{"formula": "chlorine-on-oxygen substitutional defect in InGaZnO₄ (amorphous, 3 K/ps cooling)", "case": "Fermi level at the conduction band minimum, against ½Cl2 and ½O2", "xc": "HISS", "remark": "a learned potential made the glass; not checked against measurements", "standard deviation of the formation energy over sites, charge state +1 [eV]": 0.64}